r2SCAN meta-GGA run on cubic ZnS, interstitial hydrogen (H(i)), charge -1, C2v symmetry, atom: the defect's H, with 2 Zn as neighbours finished: bond angle θ(Zn-H-Zn) = 114 °